Calculated properties

VP2S6 (P1)
functional: r²SCAN+rVV10
per-axis rms displacement of V atoms from equilibrium at 0 K: 0.046 Å
per-axis rms displacement of P atoms from equilibrium at 0 K: 0.047 Å
per-axis rms displacement of S atoms from equilibrium at 0 K: 0.055 Å

Ba2V3O9 (P2_1)
functional: r²SCAN+U
per-axis rms displacement of Ba atoms from equilibrium at 0 K: 0.040 Å
per-axis rms displacement of V atoms from equilibrium at 0 K: 0.040 Å
per-axis rms displacement of O atoms from equilibrium at 0 K: 0.064 Å

LaGaSe2 (Pm)
functional: r²SCAN+rVV10
per-axis rms displacement of La atoms from equilibrium at 0 K: 0.035 Å
per-axis rms displacement of Ga atoms from equilibrium at 0 K: 0.048 Å
per-axis rms displacement of Se atoms from equilibrium at 0 K: 0.042 Å

CuHgInTe3 (Cm)
functional: r²SCAN+rVV10
per-axis rms displacement of Cu atoms from equilibrium at 0 K: 0.054 Å
per-axis rms displacement of Hg atoms from equilibrium at 0 K: 0.046 Å
per-axis rms displacement of In atoms from equilibrium at 0 K: 0.044 Å
per-axis rms displacement of Te atoms from equilibrium at 0 K: 0.041 Å

ZnTiNb2O8 (P2)
functional: DFT (r2SCAN)
per-axis rms displacement of Zn atoms from equilibrium at 0 K: 0.045 Å
per-axis rms displacement of Ti atoms from equilibrium at 0 K: 0.041 Å
per-axis rms displacement of Nb atoms from equilibrium at 0 K: 0.034 Å
per-axis rms displacement of O atoms from equilibrium at 0 K: 0.055 Å

BiAlO3 (Pmc2_1)
functional: DFT (r2SCAN)
per-axis rms displacement of Bi atoms from equilibrium at 0 K: 0.031 Å
per-axis rms displacement of Al atoms from equilibrium at 0 K: 0.043 Å
per-axis rms displacement of O atoms from equilibrium at 0 K: 0.055 Å

cristobalite-like GeSe2 (I-42d)
functional: r²SCAN+rVV10
per-axis rms displacement of Ge atoms from equilibrium at 0 K: 0.043 Å
per-axis rms displacement of Se atoms from equilibrium at 0 K: 0.048 Å

AuGeSiP3 (Cm)
functional: DFT (r2SCAN)
per-axis rms displacement of Au atoms from equilibrium at 0 K: 0.039 Å
per-axis rms displacement of Ge atoms from equilibrium at 0 K: 0.041 Å
per-axis rms displacement of Si atoms from equilibrium at 0 K: 0.049 Å
per-axis rms displacement of P atoms from equilibrium at 0 K: 0.048 Å

CuS3O9 (Cc)
functional: DFT (r2SCAN)
per-axis rms displacement of Cu atoms from equilibrium at 0 K: 0.046 Å
per-axis rms displacement of S atoms from equilibrium at 0 K: 0.053 Å
per-axis rms displacement of O atoms from equilibrium at 0 K: 0.071 Å

BaNiNpO6 (C2)
functional: r²SCAN+U
per-axis rms displacement of Ba atoms from equilibrium at 0 K: 0.040 Å
per-axis rms displacement of Ni atoms from equilibrium at 0 K: 0.041 Å
per-axis rms displacement of Np atoms from equilibrium at 0 K: 0.028 Å
per-axis rms displacement of O atoms from equilibrium at 0 K: 0.062 Å

CuMn2GeS4 (I-42m)
functional: DFT (r2SCAN)
per-axis rms displacement of Cu atoms from equilibrium at 0 K: 0.056 Å
per-axis rms displacement of Mn atoms from equilibrium at 0 K: 0.053 Å
per-axis rms displacement of Ge atoms from equilibrium at 0 K: 0.046 Å
per-axis rms displacement of S atoms from equilibrium at 0 K: 0.057 Å

ordered AgAlTe1.5S0.5 (C2)
functional: r²SCAN+rVV10
per-axis rms displacement of Ag atoms from equilibrium at 0 K: 0.054 Å
per-axis rms displacement of Al atoms from equilibrium at 0 K: 0.055 Å
per-axis rms displacement of Te atoms from equilibrium at 0 K: 0.042 Å
per-axis rms displacement of S atoms from equilibrium at 0 K: 0.054 Å

Cu2ZnSnTe2Se2 (Fmm2)
functional: r²SCAN+rVV10
per-axis rms displacement of Cu atoms from equilibrium at 0 K: 0.053 Å
per-axis rms displacement of Zn atoms from equilibrium at 0 K: 0.050 Å
per-axis rms displacement of Sn atoms from equilibrium at 0 K: 0.040 Å
per-axis rms displacement of Te atoms from equilibrium at 0 K: 0.039 Å
per-axis rms displacement of Se atoms from equilibrium at 0 K: 0.044 Å

BaAl2Sb2O7 (R32)
functional: DFT (r2SCAN)
per-axis rms displacement of Ba atoms from equilibrium at 0 K: 0.041 Å
per-axis rms displacement of Al atoms from equilibrium at 0 K: 0.046 Å
per-axis rms displacement of Sb atoms from equilibrium at 0 K: 0.038 Å
per-axis rms displacement of O atoms from equilibrium at 0 K: 0.064 Å

Nb2Co7 (Fmmm)
functional: DFT (r2SCAN)
per-axis rms displacement of Nb atoms from equilibrium at 0 K: 0.037 Å
per-axis rms displacement of Co atoms from equilibrium at 0 K: 0.041 Å

KTlHgSnTe4 (I222)
functional: r²SCAN+rVV10
per-axis rms displacement of K atoms from equilibrium at 0 K: 0.066 Å
per-axis rms displacement of Tl atoms from equilibrium at 0 K: 0.051 Å
per-axis rms displacement of Hg atoms from equilibrium at 0 K: 0.046 Å
per-axis rms displacement of Sn atoms from equilibrium at 0 K: 0.041 Å
per-axis rms displacement of Te atoms from equilibrium at 0 K: 0.044 Å